GaAgMg₂Se₄ (space group I4̄2m, #121) / DFT (LDA) / directional harmonic mean hole mass ⟨1/m_h*⟩⁻¹: 0.340 m_0
Ti3S2O4 (space group C2/m) / rVV10 / directional harmonic mean hole mass ⟨1/m_h*⟩⁻¹: 0.564 m_0 / isotropic shear modulus μ (Hill approximation): 25.96 GPa / modulus of elasticity (Hill average): 66.13 GPa / max. Γ phonon freq. (computed cell): 612.2 cm^-1 / Hill-averaged Poisson ratio: 0.274
Sc₂Lu₂S₃O₄ (space group Amm2, #38) / optB86b-vdW / directional harmonic mean hole mass ⟨1/m_h*⟩⁻¹: 0.773 m_0
InAsO₃ (space group R3m, #160) / DFT (r2SCAN) / directional harmonic mean hole mass ⟨1/m_h*⟩⁻¹: 2.192 m_0
Zn₂OS (space group Pmmn, #59) / DFT (LDA) / directional harmonic mean hole mass ⟨1/m_h*⟩⁻¹: 0.536 m_0 / max. Γ phonon freq. (computed cell): 535.0 cm^-1
HgSiF6 (space group R-3) / PBEsol+D3 / directional harmonic mean hole mass ⟨1/m_h*⟩⁻¹: 2.411 m_0 / isotropic shear modulus μ (Hill approximation): 22.31 GPa / modulus of elasticity (Hill average): 59.61 GPa / stiffness matrix element C11: 96.79 GPa / stiffness matrix element C12: 39.87 GPa
ordered K₀.₅Rb₀.₅HF₂ (space group I422, #97) / mBJ (remark: doubtful) / directional harmonic mean hole mass ⟨1/m_h*⟩⁻¹: 7.779 m_0
Cd2Be4S3Se3 (space group P3m1) / DFT (LDA) / directional harmonic mean hole mass ⟨1/m_h*⟩⁻¹: 0.588 m_0
LiScAuGa (space group F-43m) / TASK / directional harmonic mean hole mass ⟨1/m_h*⟩⁻¹: 0.344 m_0
MgSr₂S₃ (space group P3̄m1, #164) / DFT (r2SCAN) / directional harmonic mean hole mass ⟨1/m_h*⟩⁻¹: 0.552 m_0
Na3LuCl6 (space group R3) / DFT (r2SCAN) / directional harmonic mean hole mass ⟨1/m_h*⟩⁻¹: 1.526 m_0
Ba3S2Se (space group P-3m1) / DFT (PBEsol) / directional harmonic mean hole mass ⟨1/m_h*⟩⁻¹: 0.541 m_0 / isotropic shear modulus μ (Hill approximation): 24.82 GPa / modulus of elasticity (Hill average): 62.75 GPa / stiffness matrix element C11: 75.44 GPa / stiffness matrix element C12: 24.71 GPa